First-principles data

CaPtAl₃ (Fmm2, no. 42) | OFR2 | density of states within about 0.4 eV of the Fermi level: 0.433 states/eV per atom
MgHf3N (R-3m) | LAK | density of states within about 0.4 eV of the Fermi level: 0.508 states/eV per atom